First-principles data

Crystal, Case, Theory, Remark, Result
"SiO2(101) (α-cristobalite, single SiOH: 4.9 nm⁻²)", "Se atom (in Cl2HHfSe; bonded to H and Hf; accepting an H bond from O) of the adsorbed product of the step O-HfCl3* + H2Se → O-HfCl2(SeH)* + HCl (earlier: HfCl4 binds at O-H and loses Cl as HCl), adsorbed at an areal density of 0.61/nm²", HSE06 ΔSCF on r2SCAN+rVV10 geometries, "its lab check passed, but had no case like this; its calibration, in a metal, may not carry over; the product may have lower forms", "core-level Se 3d5/2 binding energy (from the vacuum level of the adsorbate-free surface, calibrated to one measured line) 60.42 eV"
clean (110) surface of NiAl, "Se atom (bonded to 2 H, and to Ni of the surface) of intact adsorbed H2Se, adsorbed at an areal density of 1.08/nm²", PBEsol ΔSCF on r2SCAN+rVV10 geometries, "its lab check passed, but had no case like this; its calibration, in a metal, may not carry over; at best metastable, as a reacted form is lower", "core-level Se 3d5/2 binding energy (from the Fermi level, calibrated to one measured line) 55.92 eV"